Calculated properties

Within r²SCAN+rVV10, tetragonal Y5Al2Sn (space group No. 140) is found to have a compression modulus of 59 GPa.

La3O3(PO4) (space group C2/m) was studied in r2SCAN meta-GGA, where its cell volume per atom equals 16 A^3/atom.

monoclinic Ca2Cd2Bi3 (space group No. 12) was studied in r²SCAN+rVV10, where its cell volume per atom equals 30 A^3/atom.

Within r²SCAN+rVV10, zinc-blende BeS (space group No. 216) is found to have an energy of the next band above the CBM at the same k-point, relative to the CBM of 1.80 eV, a closest approach in energy of the top valence band to the next lower band around the VBM of 0.00 eV, a minimum eigenvalue of the hole effective-mass tensor of 0.67 m0, a largest principal effective mass of holes of 0.67 m0, an absolute VBM offset between spin channels of 0.00 eV and a splitting between the top two valence bands at the VBM of 0.00 eV.

Within evGW0 from r²SCAN, chalcopyrite CdSiP2 is found to have an evGW0 direct band gap of 2.19 eV. Experiment gives CdSiP2 (I-42d) a smallest direct gap of 2.65 eV (298 K).

Within r2SCAN meta-GGA, monoclinic CoTi2Se4 (space group No. 12) is found to have a net magnetic moment μ of 0.0 μB per atom.

Within r2SCAN meta-GGA, Dy4Zr3SnO14 (space group R-3m) is found to have a cell volume per atom of 13 A^3/atom.

The V(Mg)^{0} defect in tetragonal Rb2MgGeTe4 (space group No. 121) (under magnesium-rich conditions) was studied in r2SCAN meta-GGA, where its ΔE_f equals 3.5 eV.